## Ni4PtO6 in Fddd
r2SCAN+U results
mean atomic volume: 10.2 A^3/atom

## NdAgTe2 in P-421m
r2SCAN+rVV10 results
E_form: -1.08 eV/atom

## GaAl4As5 in P21
HSE results
calculated minimum direct energy gap: 2.31 eV
calculated band gap in the presence of spin-orbit coupling: 2.05 eV

## BaSrZnTeO6 in F-43m
r2SCAN+rVV10 results
modulus of rigidity: 73 GPa
modulus of elasticity in tension: 187 GPa

## Hf3N4 in Imma
GGA-PBEsol results
magnetization M: 0.00 μB per atom

## CaLaCu4 in P6/mmm, (11-24) surface
r²SCAN results
vacuum work function: 3.05 eV

## zincblende CdSe, (1 1 0) face
r²SCAN results
ionisation energy: 5.96 eV
experiment: CdSe (phase not stated): ionisation energy 6.62 eV (single crystal, (110) face, 1x1 surface)

## NaLa2Sb2Se2I in P4/nmm
r2SCAN+rVV10 results
mass density: 6.02 g/cm^3
cohesive energy of the solid: 4.41 eV/atom
D(E_F): 0.066 per eV per atom

## Cd4Te3S in I-42m, (001) surface
r2SCAN+rVV10 results
surface formation energy: 0.49 J/m^2

## ZrAl in R-3m
r²SCAN results
calculated band gap: 0.00 eV
experiment: ZrAl (Cmcm): band gap 0 eV (metallic, no gap)

## Ta3Co3GaSiAs in P212121
HSE results
calculated band gap: 0.00 eV

## Ba6CaZr(BO3)6 in R-3
r2SCAN+rVV10 results
mass density: 4.84 g/cm^3
formation energy ΔE_cp relative to the most competing phases: 1 meV/atom
cohesive energy of the solid: 6.61 eV/atom

## Y4PoTe5 in Cm
r2SCAN+rVV10 results
mean atomic volume: 34.9 A^3/atom

## Gd2Mo3O12 in Ia-3d
a learned potential, on slabs that it relaxed and DFT didn't results
area-weighted surface energy of the Wulff shape (MLIP-relaxed slabs, no DFT relaxation): 0.65 J/m^2
Wulff area fraction of the main facet family from slabs relaxed with a machine-learning potential but not with DFT: 77 %
Wulff shape flatness (MLIP-relaxed slabs, no DFT relaxation): 1
equilibrium crystal shape (ECS) elongation from MLFF-relaxed slabs without DFT relaxation: 1
sphericity Ψ of the Wulff construction from slabs optimized with a machine-learned interatomic potential and not with DFT: 0.94

## CaY14HfON15 in P4/mmm
r2SCAN+rVV10 results
mass density: 6.13 g/cm^3
formation energy ΔE_cp relative to the most competing phases: 19 meV/atom
cohesive energy of the solid: 6.62 eV/atom
D(E_F): 0.07 per eV per atom

## Cs2MgTe2 in P42/mnm
r2SCAN+rVV10 results
magnetization M: 0.00 μB per atom